* ordered Mn2IrRh2PtAl1.5Ga0.5 [Fmm2, no. 42]: GGA-PBEsol electronic DOS in a window of about ±0.4 eV centered on the Fermi energy 0.385 states/eV per atom, near-E_F spin polarization 40.07 %, maximum local spin moment 3.631 Bohr magnetons, mixing enthalpy with respect to P-4m2 Mn2IrRh2PtAl2 and P-4m2 Mn2IrRh2PtGa2 -0.595 meV atom⁻¹
* perovskite LiNiH3, F atom occupying a H lattice site (F_H), 1 of 24 replaced: BEEF-vdW electronic DOS in a window of about ±0.4 eV centered on the Fermi energy 0.165 states/eV per atom
* AuAg5 intermetallic [P-62m, no. 189], Zn atom occupying an Ag lattice site (Zn_Ag) (next to 9 Ag and 3 Au), 1 of 30 replaced: SOGGA (remark: doubtful) electronic DOS in a window of about ±0.4 eV centered on the Fermi energy 0.298 states/eV per atom
* SrPdZnGa [R3m]: r2SCAN+SOC electronic DOS in a window of about ±0.4 eV centered on the Fermi energy 0.428 states/eV per atom
* Mo2Ru3Co3 intermetallic [P-6m2, no. 187], neutral Co vacancy defect (v_Co), 24-atom supercell: HSEsol electronic DOS in a window of about ±0.4 eV centered on the Fermi energy 0.522 states/eV per atom
* Hf3Nb4C2N5 [Cm]: r2SCAN+SOC electronic DOS in a window of about ±0.4 eV centered on the Fermi energy 0.317 states/eV per atom
* MgZr6N [P-1], neutral Zr interstitial, 24-atom cell: GGA-PBEsol electronic DOS in a window of about ±0.4 eV centered on the Fermi energy 0.961 states/eV per atom
* ScCuGa2 intermetallic [P4/mmm, no. 123], Lu atom occupying a Sc lattice site (Lu_Sc), 1 of 8 replaced: GGA-PBEsol electronic DOS in a window of about ±0.4 eV centered on the Fermi energy 0.490 states/eV per atom
* Ir2BiO6 [P-31m], neutral Bi-on-Ir antisite, 27-atom cell: r²SCAN (remark: not the ground state) electronic DOS in a window of about ±0.4 eV centered on the Fermi energy 0.445 states/eV per atom, near-E_F spin polarization -29.88 %, net μ_spin per cell 4.997 Bohr magnetons, maximum local spin moment 0.548 Bohr magnetons
* ordered Hf0.25Zr0.75Bi [Pmmn, no. 59], neutral antisite Zr on the Hf sublattice (Zr_Hf), 32-atom supercell: r2SCAN+SOC electronic DOS in a window of about ±0.4 eV centered on the Fermi energy 0.569 states/eV per atom
* ruthenium copper oxide RuCu3O6 [R-3, no. 148], Os atom occupying a Ru lattice site (Os_Ru) (site 2 of 2), 1 of 4 replaced: GGA-PBEsol electronic DOS in a window of about ±0.4 eV centered on the Fermi energy 0.638 states/eV per atom, near-E_F spin polarization 2.76 %, net μ_spin per cell 1.635 Bohr magnetons, maximum local spin moment 0.653 Bohr magnetons
* lanthanum yttrium antimonide La3YSb4 [Cmmm, no. 65], neutral Y vacancy defect (v_Y), 32-atom supercell: GGA-PBEsol electronic DOS in a window of about ±0.4 eV centered on the Fermi energy 0.466 states/eV per atom